{"formula": "bare buckled-dimer Si(100), p(2×2) cell, following HCl adsorption to 0.8 × 10¹⁴ molecules cm⁻²", "case": "removal of one surface atom as SiCl(g), simulation cell with a 1.18 nm² cross-section parallel to the surface", "xc": "r²SCAN+rVV10", "remark": "not checked against measurements; an upper bound", "removal energy (at the easiest site found, with any ligands taken from the surface) [eV]": 6.36}
{"formula": "W(110) + 10.6 Cl/nm² (adsorbed on the bare surface)", "case": "removal of one surface atom as WCl4(g), simulation cell with a 0.85 nm² cross-section parallel to the surface", "xc": "RPBE//r²SCAN+rVV10", "remark": "not checked against measurements; an upper bound", "removal energy (at the easiest site found, with any ligands taken from the surface) [eV]": 3.28}
{"formula": "originally adsorbate-free diamond(100) with rows of non-buckled dimers in 2×1 order, with 7.9 H nm⁻² added by adsorption", "case": "removal of one surface atom as CH4(g), simulation cell with a 1.01 nm² cross-section parallel to the surface", "xc": "RPBE//r²SCAN+rVV10", "remark": "not checked against measurements; an upper bound; r2SCAN+rVV10's magnetism here may be an artefact", "removal energy (at the easiest site found, with any ligands taken from the surface) [eV]": 8.78}
{"formula": "monolayer MoS2, after adsorbing 5.7 F per nm²", "case": "removal of one surface atom as S2F(g), 1.40 nm² cell", "xc": "r²SCAN+rVV10", "remark": "not checked against measurements; a rebuilt layer, which a real surface needn't reach; an upper bound; its electronic state is in doubt", "removal energy (at the easiest site found, with any ligands taken from the surface) [eV]": 0.06}
{"formula": "Cu(111) + 9.1 Cl/nm² (adsorbed on the bare surface)", "case": "removal of one surface atom as CuCl(g), simulation cell with a 0.66 nm² cross-section parallel to the surface", "xc": "rev-vdW-DF2//r²SCAN+rVV10", "remark": "not checked against measurements; an upper bound", "removal energy (at the easiest site found, with any ligands taken from the surface) [eV]": 1.94}
{"formula": "Si0.5Ge0.5(100), with OH on each dimer's Si and H on its Ge, on alternate sides of the row, after replacing 1.6 OH per nm² by F", "case": "removal of one surface atom as SiF(g), 1.23 nm² cell", "xc": "HSE06//r²SCAN+rVV10", "remark": "not checked against measurements; an upper bound; one random arrangement of the alloy", "removal energy (at the easiest site found, with any ligands taken from the surface) [eV]": 5.54}
{"formula": "initially clean rutile TiO2(110) with 1.7 O atoms per nm² each replaced by 2 Br atoms", "case": "removal of one surface atom as TiBr4(g), simulation cell with a 1.15 nm² cross-section parallel to the surface", "xc": "rev-vdW-DF2//r²SCAN+rVV10", "remark": "not checked against measurements; a rebuilt layer, which a real surface needn't reach; an upper bound; sensitive to the slab's thickness", "removal energy (at the easiest site found, with any ligands taken from the surface) [eV]": 3.33}
{"formula": "initially bare amorphous HfO2, after adsorbing 5.0 HBr per nm²", "case": "removal of one surface atom as HfBr4(g), 1.20 nm² cell", "xc": "RPBE//r²SCAN+rVV10", "remark": "not checked against measurements; a rebuilt layer, which a real surface needn't reach; an upper bound; one patch of a glass that a learned potential made", "removal energy (at the easiest site found, with any ligands taken from the surface) [eV]": 1.33}
{"formula": "rearranged form of bare β-Si3N4(0001), after replacing 5.3 N per nm² by 3 F each", "case": "removal of one surface atom as SiF4(g), 1.50 nm² cell", "xc": "r²SCAN+rVV10", "remark": "not checked against measurements; a rebuilt layer, which a real surface needn't reach; an upper bound", "removal energy (at the easiest site found, with any ligands taken from the surface) [eV]": 1.75}
{"formula": "Ir(111) + 7.9 Br/nm² (adsorbed on the bare surface)", "case": "removal of one surface atom as IrBr3(g), simulation cell with a 0.76 nm² cross-section parallel to the surface", "xc": "RPBE//r²SCAN+rVV10", "remark": "not checked against measurements; an upper bound", "removal energy (at the easiest site found, with any ligands taken from the surface) [eV]": 3.40}
{"formula": "initially bare wurtzite ZnO(10-10) slab with 4.5 adsorbed HCl per nm²", "case": "removal of one surface atom as ZnCl2(g), simulation cell with a 1.34 nm² cross-section parallel to the surface", "xc": "RPBE//r²SCAN+rVV10", "remark": "not checked against measurements; an upper bound", "removal energy (at the easiest site found, with any ligands taken from the surface) [eV]": 1.85}
{"formula": "Cl adsorbed on clean RuAl(110), coverage 12.0 nm⁻²", "case": "removal of one surface atom as AlCl3(g), simulation cell with a 1.00 nm² cross-section parallel to the surface", "xc": "RPBE//r²SCAN+rVV10", "remark": "not checked against measurements; a rebuilt layer, which a real surface needn't reach; an upper bound; r2SCAN+rVV10's magnetism here may be an artefact", "removal energy (at the easiest site found, with any ligands taken from the surface) [eV]": 0.18}
{"formula": "rearranged form of bare β-Ga2O3(010), after adsorbing 2.9 HF per nm²", "case": "removal of one surface atom as GaF3(g), 1.37 nm² cell", "xc": "r²SCAN+rVV10", "remark": "not checked against measurements; a rebuilt layer, which a real surface needn't reach; an upper bound", "removal energy (at the easiest site found, with any ligands taken from the surface) [eV]": 5.75}
{"formula": "initially bare cubic TaN(100), after replacing 10.4 N per nm² by O", "case": "removal of one surface atom as Ta(g), simulation cell with a 0.77 nm² cross-section parallel to the surface", "xc": "r²SCAN+rVV10", "remark": "not checked against measurements; a rebuilt layer, which a real surface needn't reach; an upper bound; the starting surface has a lower form", "removal energy (at the easiest site found, with any ligands taken from the surface) [eV]": 11.51}
{"formula": "HF-adsorbed a-InGaZnO4 (1.7 HF/nm², initially bare surface)", "case": "removal of one surface atom as H2O(g), simulation cell with a 1.16 nm² cross-section parallel to the surface", "xc": "RPBE//r²SCAN+rVV10", "remark": "not checked against measurements; a rebuilt layer, which a real surface needn't reach; an upper bound; one patch of a glass that a learned potential made", "removal energy (at the easiest site found, with any ligands taken from the surface) [eV]": 2.07}
{"formula": "Br adsorbed on clean NiAl(110), coverage 1.1 nm⁻²", "case": "removal of one surface atom as Ni(g), simulation cell with a 0.92 nm² cross-section parallel to the surface", "xc": "r²SCAN+rVV10", "remark": "not checked against measurements; an upper bound", "removal energy (at the easiest site found, with any ligands taken from the surface) [eV]": 5.49}